Mn diffusion along the coincidence interface of Cu(111) with bcc Ta(110), matched at 14:10 surface cells, rotated by 10.2°, Ta strained by 3.1% and -2.7% by DFT-PBEsol (remark: the same calculation in r2SCAN missed its lab check; an idealized interface; may depend on the cell's width) -> migration barrier of the pair of substitutional Mn and a vacancy on Cu sites (along [-101]) 1.22 eV, migration barrier of the pair of substitutional Mn and a vacancy on Cu sites (along [1-21]) 1.22 eV
diffusion of Mn within the plane of the Σ3 (112)/[1-10] symmetric tilt GB of FCC Cu by RPBE (remark: the same calculation in r2SCAN missed its lab check) -> migration barrier of the pair of substitutional Mn and a vacancy on Cu sites (along [1-10]) 0.46 eV, migration barrier of the pair of substitutional Mn and a vacancy on Cu sites (along [11-1]) 0.68 eV, migration barrier of the Mn interstitial or interstitialcy (along [1-10]) 0.66 eV, migration barrier of the Mn interstitial or interstitialcy (along [11-1]) 0.68 eV